Compound	Symmetry	System	Theory	Result
sodium chromium oxide	C2/m	-	LDA+U	largest spin moment on one atom 2.878 μB
Zr3Si3N8	C2	-	WC	theoretical smallest direct gap 1.541 eV
zinc telluride	F4̄3m	ε_[110] = +3%, uniaxial	PBE	lowest optical phonon at the zone centre (negative if imaginary) 160.2 cm⁻¹
Si₃CGe₂	P3m1	4 GPa	PBEsol	density of states within about 0.2 eV of the Fermi level 0.166 states/eV per atom